1. elemental tantalum (Ta) (Im-3m), randomly distributed substitutional I on Ta sites, c = 3.0/100 per lattice site: PBEsol typical nearest-neighbor distance d(I–I) 4.83 Å, typical nearest-neighbor distance from I to Ta 2.84 Å, typical nearest-neighbor distance d(Ta–Ta) 2.80 Å